| compound | space group | system | method | shortest Mn–Se bond length, q = +2 [angstrom] | shortest Mn–Se bond length, q = 0 [angstrom] | shortest Mn–Se bond length, q = -2 [angstrom] | shortest Mn–Se bond length, q = -3 [angstrom] |
|---|---|---|---|---|---|---|---|
| cristobalite-like GeSe₂ | I-42d | Mn interstitial (Mnᵢ) | r2SCAN+rVV10 | 2.55 | 2.49 | 2.48 | 2.45 |